DFT results

Within r2SCAN, GaHf3N5 in Imm2 is found to have a magnetic moment of 0.00 μ_B/atom.
Within r2SCAN, SrY2BiSe6 in P63/mcm is found to have a formation energy from the elements of -1.58 eV per atom.
Within r2SCAN, Cs20P6SI14 in No. 147 is found to have a calculated E_gap of 1.14 eV.
CoAu2Mo2Te5 in No. 166 was studied in r2SCAN+rVV10 (remark: the magnetic order is undecided), where its largest atom-resolved magnetic moment equals 1.05 Bohr magnetons, its μ_0M_s equals 0.14 T, its absolute spin polarisation at the Fermi level equals 60 % and its ferromagnetic stabilization energy relative to the lowest competing magnetic order equals 0.0 meV per magnetic atom.
Y3FeC4 in No. 71 was studied in r2SCAN, where its V/N equals 13.8 Å3/atom.
Within r2SCAN+DMFT at 600 K with a fixed double counting, ZrCo3Rh4 in No. 139 (double counting: fixed, bands: r2scan, kelvin: 600) is found to have a spectral weight on magnetic ions normalised to the total at the poorer edge of the DMFT energy gap, assigned 0 if there is no gap or a broad band sets it of 0.00 %.
Au2TiSi in I4/mmm was studied in r2SCAN, where its volumetric mass density equals 12.24 g/cc, its energy above the lowest-energy combination of other phases equals 102 meV/atom, its cohesive energy equals 4.35 eV per atom and its electronic DOS g(EF) equals 0.52 per eV per atom.
ThFe4Ni8 in I4/mmm was studied in r2SCAN, where its formation energy from the elements equals -0.18 eV per atom.